Computed values

scalar-relativistic r2SCAN predicts that an isolated neutral Ar–Cr atom pair (lowest electronic state found, positive if the Cr end is positive) has a dipole moment (0.2 Å apart) of -3.69 D, a dipole moment (0.25 Å apart) of -3.70 D, a dipole moment (0.3 Å apart) of -4.01 D, a dipole moment (0.35 Å apart) of -3.12 D, a dipole moment (0.4 Å apart) of 1.14 D and a dipole moment (0.45 Å apart) of 3.21 D. scalar-relativistic r2SCAN predicts that an isolated neutral Ar–Bi atom pair (lowest electronic state found, positive if the Bi end is positive) has a dipole moment (0.3 Å apart) of 3.63 D, a dipole moment (0.35 Å apart) of 3.71 D, a dipole moment (0.4 Å apart) of 2.23 D, a dipole moment (0.45 Å apart) of -0.84 D, a dipole moment (0.5 Å apart) of -2.28 D and a dipole moment (0.6 Å apart) of -3.50 D. PBE0-D3(BJ) predicts that gaseous TaEt5 has a dipole moment of 1.92 D, a HOMO energy of -6.55 eV, a computed HOMO-LUMO gap of 5.48 eV, a zero-point energy of 844.4 kJ/mol, a standard entropy at 298 K of 566 J/(mol K) and a harmonic wavenumber of the strongest infrared band of 3029 cm-1. ωB97X-D3(BJ) gives gaseous Mo(CH2SiH2CH2SiH2N(CH3)2)(N(CH3)2)3 a dipole moment of 3.00 D.